Simulation summary

## Ca7NiSc16Se32 (calcium nickel scandium selenide) (space group #12), (001) face
r²SCAN results
surface formation energy: 0.51 J/m2

## TiIrGe (titanium iridium germanide) (space group #62), (101) face
r²SCAN results
surface formation energy: 1.85 J/m2

## Zn15MoO16 (zinc molybdenum oxide) (space group #8), (22-1) face
r²SCAN results
remark: perhaps lowered by a distortion
surface formation energy: 0.95 J/m2

## Mo2Ni6P3 (molybdenum nickel phosphide) (space group #59), (150) face, spin-unpolarized
r²SCAN results
surface formation energy: 2.03 J/m2

## Y5Ru2 (space group C2/c), (111) surface
r²SCAN results
surface formation energy: 1.08 J/m2

## AgGa5O8 (silver gallium oxide) (space group #216), (100) face
r²SCAN results
surface formation energy: 0.66 J/m2

## SrPbGeO4 (space group #19), (120) face
r²SCAN results
surface formation energy: 0.68 J/m2

## intermetallic Ni2MnGa (space group #225), (331) face
r²SCAN results
surface formation energy: 1.83 J/m2

## Cu2HgGeTe3S (space group Cm), (10-1) surface
r2SCAN+rVV10 results
surface formation energy: 0.50 J/m2

## In2AsSe (space group #123), (110) face
r2SCAN+rVV10 results
surface formation energy: 0.50 J/m2

## intermetallic Rh3SnBi2 (space group #63), (310) face
r²SCAN results
surface formation energy: 1.01 J/m2

## La2Ir2O7 (lanthanum iridium oxide) (space group #227), (110) face
r²SCAN results
surface formation energy: 1.22 J/m2